Computed values

compound	case	theory	remark	result
a free-standing (-111) film of 8 cation layers cut from monoclinic (P21/c) Hf0.5Zr0.5O2	Hf and Zr in alternate planes, with 4 × (O replaced by 2 F) on each face per 44 Å² cell	r²SCAN+rVV10	not checked against measurements	mean bond length in cation layer 7 (counted from the face with the higher vacuum level) 2.133 Å; mean bond length in cation layer 8 (counted from the face with the higher vacuum level) 2.108 Å
unsupported 8-cation-layer (111) slab cleaved from ferroelectric o-HfO$_{2}$ (Pca21)	polar axis c, with 4 H2O taken up on each face per 45 Å² cell	r²SCAN+rVV10	not checked against measurements	mean bond length in cation layer 7 (counted from the polarization's positive face) 2.122 Å; mean bond length in cation layer 8 (counted from the polarization's positive face) 2.125 Å
unsupported 8-cation-layer (101) slab cleaved from ferroelectric o-ZrO$_{2}$ (Pca21)	polar axis c, with 1 × (O replaced by NH) on each face per 37 Å² cell	r²SCAN+rVV10	not checked against measurements; it may have no barrier to the lower form; only metastable	mean bond length in cation layer 7 (counted from the polarization's positive face) 2.119 Å; mean bond length in cation layer 8 (counted from the polarization's positive face) 2.103 Å